Simulation summary

1. gaseous Ta(allyl)Cl4, name: (allyl)tetrachlorotantalum: binary-encounter-Bethe (BEB) theory on G0W0 levels//ωB97X-D3(BJ) (remark: not checked against measurements) maximum total electron-impact ionization cross section 26.3 Å², electron energy at which the ionization cross section peaks 69 eV
2. gaseous CH2FCH2, name: 2-fluoroethyl radical: binary-encounter-Bethe (BEB) theory on G0W0 levels//ωB97X-D3(BJ) (remark: this method missed its lab check) maximum total electron-impact ionization cross section 6.46 Å²
3. gaseous SeCl2, name: selenium dichloride: binary-encounter-Bethe (BEB) theory on G0W0 levels//ωB97X-D3(BJ) (remark: this method missed its lab check) maximum total electron-impact ionization cross section 11.1 Å²
4. gaseous GeMe3, name: trimethylgermanium: binary-encounter-Bethe (BEB) theory on G0W0 levels//ωB97X-D3(BJ) (remark: this method missed its lab check) maximum total electron-impact ionization cross section 13.9 Å²
5. gaseous BO(OH), name: hydroxooxoboron: binary-encounter-Bethe (BEB) theory on G0W0 levels//ωB97X-D3(BJ) (remark: this method missed its lab check) maximum total electron-impact ionization cross section 4.93 Å²
6. gaseous ZnMe(NHMe), name: methyl(methylamido)zinc: binary-encounter-Bethe (BEB) theory on G0W0 levels//ωB97X-D3(BJ) (remark: this method missed its lab check) maximum total electron-impact ionization cross section 12.0 Å²
7. gaseous Zr(OMe)4(CO), name: carbonyltetramethoxozirconium: binary-encounter-Bethe (BEB) theory on G0W0 levels//ωB97X-D3(BJ) (remark: not checked against measurements) maximum total electron-impact ionization cross section 27.6 Å², electron energy at which the ionization cross section peaks 82 eV
8. gaseous LaCl, name: lanthanum monochloride: binary-encounter-Bethe (BEB) theory on G0W0 levels//ωB97X-D3(BJ) (remark: not checked against measurements; a ground state's spin is unsure; spin-contaminated) maximum total electron-impact ionization cross section 11.8 Å², electron energy at which the ionization cross section peaks 50 eV
9. gaseous MoCl5(NiPr2), name: pentachloro(diisopropylamido)molybdenum: binary-encounter-Bethe (BEB) theory on G0W0 levels//ωB97X-D3(BJ) (remark: not checked against measurements; spin-contaminated) maximum total electron-impact ionization cross section 42.3 Å², electron energy at which the ionization cross section peaks 70 eV
10. gaseous AlCl2(OSiH3), name: dichloro(siloxo)aluminium: binary-encounter-Bethe (BEB) theory on G0W0 levels//ωB97X-D3(BJ) (remark: this method missed its lab check) maximum total electron-impact ionization cross section 14.6 Å²
11. gaseous ZnH(hmds), name: (bis(trimethylsilyl)amido)hydridozinc: binary-encounter-Bethe (BEB) theory on Hartree-Fock orbitals with an ωB97M-V threshold (remark: this method missed its lab check) maximum total electron-impact ionization cross section 28.2 Å²
12. gaseous GeH2(PH3), name: dihydrido(phosphine)germanium: binary-encounter-Bethe (BEB) theory on G0W0 levels//ωB97X-D3(BJ) (remark: this method missed its lab check) maximum total electron-impact ionization cross section 10.5 Å²
13. gaseous BF2(OH2), name: aquadifluoroboron: binary-encounter-Bethe (BEB) theory on Hartree-Fock orbitals with an ωB97M-V threshold (remark: this method missed its lab check) maximum total electron-impact ionization cross section 5.83 Å²
14. gaseous PbF4, name: lead tetrafluoride: binary-encounter-Bethe (BEB) theory on G0W0 levels//ωB97X-D3(BJ) (remark: this method missed its lab check; too low, as an outer core shell is left out) maximum total electron-impact ionization cross section 7.78 Å²
15. gaseous SiH2(OH), name: dihydrido(hydroxo)silicon: binary-encounter-Bethe (BEB) theory on Hartree-Fock orbitals with an ωB97M-V threshold (remark: this method missed its lab check) maximum total electron-impact ionization cross section 5.69 Å²
16. gaseous SbHMe2, name: hydridodimethylantimony: binary-encounter-Bethe (BEB) theory on G0W0 levels//ωB97X-D3(BJ) (remark: this method missed its lab check) maximum total electron-impact ionization cross section 12.0 Å²
17. gaseous BS, name: boron monosulfide: binary-encounter-Bethe (BEB) theory on Hartree-Fock orbitals with an ωB97M-V threshold (remark: this method missed its lab check) maximum total electron-impact ionization cross section 5.46 Å²
18. gaseous Sn(NH2), name: amidotin: binary-encounter-Bethe (BEB) theory on Hartree-Fock orbitals with an ωB97M-V threshold (remark: this method missed its lab check) maximum total electron-impact ionization cross section 7.54 Å²
19. gaseous Fe(CO)4(NH3), name: amminetetracarbonyliron: binary-encounter-Bethe (BEB) theory on G0W0 levels//ωB97X-D3(BJ) (remark: not checked against measurements) maximum total electron-impact ionization cross section 19.9 Å², electron energy at which the ionization cross section peaks 94 eV
20. gaseous RuS3, name: ruthenium trisulfide: binary-encounter-Bethe (BEB) theory on G0W0 levels//ωB97X-D3(BJ) (remark: not checked against measurements) maximum total electron-impact ionization cross section 16.9 Å², electron energy at which the ionization cross section peaks 64 eV
21. gaseous Bi(vinyl)2, name: divinylbismuth: binary-encounter-Bethe (BEB) theory on Hartree-Fock orbitals with an ωB97M-V threshold (remark: this method missed its lab check) maximum total electron-impact ionization cross section 14.7 Å²
22. gaseous PO2(OH), name: hydroxodioxophosphorus: binary-encounter-Bethe (BEB) theory on G0W0 levels//ωB97X-D3(BJ) (remark: this method missed its lab check) maximum total electron-impact ionization cross section 7.25 Å²
23. gaseous AlH3(OH2), name: aquatrihydridoaluminium: binary-encounter-Bethe (BEB) theory on Hartree-Fock orbitals with an ωB97M-V threshold (remark: this method missed its lab check) maximum total electron-impact ionization cross section 6.81 Å²
24. gaseous AlPhCl2, name: dichloro(phenyl)aluminium: binary-encounter-Bethe (BEB) theory on Hartree-Fock orbitals with an ωB97M-V threshold (remark: this method missed its lab check) maximum total electron-impact ionization cross section 20.6 Å²
25. gaseous ZnHI, name: hydridoiodozinc: binary-encounter-Bethe (BEB) theory on Hartree-Fock orbitals with an ωB97M-V threshold (remark: this method missed its lab check) maximum total electron-impact ionization cross section 8.71 Å²
26. gaseous IrCp(CO)(PF3), name: carbonyl(cyclopentadienyl)(trifluorophosphine)iridium: binary-encounter-Bethe (BEB) theory on G0W0 levels//ωB97X-D3(BJ) (remark: not checked against measurements) maximum total electron-impact ionization cross section 27.1 Å², electron energy at which the ionization cross section peaks 82 eV
27. gaseous AlCl(NCO), name: chloro(isocyanato)aluminium: binary-encounter-Bethe (BEB) theory on Hartree-Fock orbitals with an ωB97M-V threshold (remark: this method missed its lab check) maximum total electron-impact ionization cross section 9.72 Å²
28. gaseous Li(Me-amd), name: (N,N'-dimethylacetamidinato)lithium: binary-encounter-Bethe (BEB) theory on Hartree-Fock orbitals with an ωB97M-V threshold (remark: this method missed its lab check) maximum total electron-impact ionization cross section 16.7 Å²
29. gaseous SI, name: sulfur monoiodide: binary-encounter-Bethe (BEB) theory on Hartree-Fock orbitals with an ωB97M-V threshold (remark: this method missed its lab check) maximum total electron-impact ionization cross section 8.65 Å²
30. gaseous TeBr, name: tellurium monobromide: binary-encounter-Bethe (BEB) theory on Hartree-Fock orbitals with an ωB97M-V threshold (remark: this method missed its lab check) maximum total electron-impact ionization cross section 9.27 Å²
31. gaseous MgEtCl, name: chloro(ethyl)magnesium: binary-encounter-Bethe (BEB) theory on G0W0 levels//ωB97X-D3(BJ) (remark: this method missed its lab check) maximum total electron-impact ionization cross section 12.8 Å²
32. gaseous GeCl(OH)3, name: chlorotrihydroxygermane: binary-encounter-Bethe (BEB) theory on Hartree-Fock orbitals with an ωB97M-V threshold (remark: this method missed its lab check) maximum total electron-impact ionization cross section 10.5 Å²